{"formula": "H1 N1 Zr1", "sg": "F-43m, cubic", "case": "type: ZrBeSi", "xc": "the RPA on a second structure type (on r2SCAN's orbitals)", "relative energy of the ZrBeSi-type phase in the random-phase approximation [meV atom⁻¹]": 14}